Calculated properties

compound  space group  case  functional  remark  result
NiAs-type MgTe  No. 194  Li replacing Mg (Li<sub>Mg</sub>)  HSE06  -  (0/−1) charge transition level above the VBM 0.02 eV; (0/−1) charge transition level below the CBM 1.49 eV
Mg2(SeO3)F2  Pnma  O vacancy, site 4c at 0.16 0.25 0.1  r2SCAN with HSE06 band edges  further charges may be stable  (+2/+1) charge transition level above the VBM 1.83 eV; (+2/+1) charge transition level below the CBM 4.98 eV; (+1/0) charge transition level above the VBM 2.60 eV; (+1/0) charge transition level below the CBM 4.20 eV
CuIn<sub>3</sub>P<sub>2</sub>Te<sub>2</sub>  No. 115  Sn replacing In (Sn<sub>In</sub>), 1d position, fractional coordinates 0, 0, 0.5  HSE06  -  (+1/0) charge transition level above the VBM 0.80 eV; (+1/0) charge transition level below the CBM 0.00 eV
Cd<sub>3</sub>Mg<sub>2</sub>S<sub>4</sub>Te  No. 119  F replacing S (F<sub>S</sub>), 4f position, fractional coordinates 0, 0.5, 0.64  HSE06  -  (+1/−1) charge transition level above the VBM 1.46 eV; (+1/−1) charge transition level below the CBM 0.31 eV